Computed values

Calculations on CaZrV2O8 (space group No. 82) with DFT (r2SCAN) yield an atomic volume of 11.2 Å³ per atom.

With hybrid DFT (HSE06), we obtain for Y2Ga3Al3(BO3)8 (space group No. 1) an atomic volume of 9.3 Å³ per atom.

With DFT (r2SCAN), we obtain for CoNi2 (space group No. 71) a ρ of 9.26 g/cm3, a decomposition energy ΔE_d (compound minus competing phases) of 6 meV/atom, a cohesive energy (E_coh) of 4.66 eV/atom and a Fermi-level density of states of 0.74 per eV per atom.

Calculations on Gd5Pt2Sb (space group No. 140) with DFT (r2SCAN) yield a maximum on-site magnetic moment of 7.27 μ_B, a μ_0M of 2.12 T, an abs(P(E_F)) of 31 % and an energy of the lowest non-ferromagnetic order relative to the ferromagnetic state of 8 meV per magnetic atom.